DFT results

| Crystal | System | Theory | Remark | Result |
|---|---|---|---|---|
| subsurface interstitial O under the Cu(111) surface | the most weakly bound atom of an adsorbed layer of 9.9 O atoms/nm² (5 per cell), with the others left on the surface, most stable site up to 2.15 Å deep | rev-vdW-DF2 | the layer reconstructs the surface, and other reconstructions may be lower; a host atom moved far off its site; metastable, as a structure with a displaced host atom lies lower | max. host atom displacement (combined effect of all O in the cell) 1.35 Å; host-lattice strain energy per cell due to all O atoms 2.15 eV |
| atomic F on the FM Co(0001) surface | the most weakly bound atom of an adsorbed layer of 10.5 F atoms/nm² (5 per cell), with the others left on the surface, most stable site | rev-vdW-DF2 | metastable, as a structure with another adatom moved lies lower | max. host atom displacement (combined effect of all F in the cell) 0.14 Å; host-lattice strain energy per cell due to all F atoms 0.20 eV |
| TS for inward diffusion of N into the stepped Ru(10-15) surface | the most weakly bound atom of an adsorbed layer of 9.9 N atoms/nm² (10 per cell), with the others left on the surface, between its most stable site up to 2.15 Å deep and that 2.15 to 4.3 Å deep | rev-vdW-DF2 | - | max. host atom displacement (combined effect of all N in the cell) 0.59 Å; host-lattice strain energy per cell due to all N atoms 4.97 eV |
| H_ad on the (111) face of Pd | the most weakly bound atom of an adsorbed layer of 15.1 H atoms/nm² (9 per cell), with the others left on the surface, most stable site | rev-vdW-DF2 | - | max. host atom displacement (combined effect of all H in the cell) 0.08 Å; host-lattice strain energy per cell due to all H atoms 0.08 eV |
| adsorbed Cl atom on CoAl(110) with mixed Al–Co termination | 1.5 Cl atoms/nm², most stable site | rev-vdW-DF2 | - | largest atomic displacement in the host lattice 0.13 Å; energy penalty for host lattice deformation 0.14 eV |
| subsurface interstitial O under the Si-terminated NbSi2(10-12) surface | the most weakly bound atom of an adsorbed layer of 9.8 O atoms/nm² (10 per cell), with the others left on the surface, most stable site 2.15 to 4.3 Å deep | rev-vdW-DF2 | the layer reconstructs the surface, and other reconstructions may be lower | max. host atom displacement (combined effect of all O in the cell) 1.31 Å; host-lattice strain energy per cell due to all O atoms 5.02 eV |
| subsurface interstitial N under the Si/Ti-terminated Ti5Si3(0001) surface | 2.1 N atoms/nm², most stable site 2.15 to 4.3 Å deep | rev-vdW-DF2 | - | largest atomic displacement in the host lattice 0.10 Å; energy penalty for host lattice deformation 0.24 eV |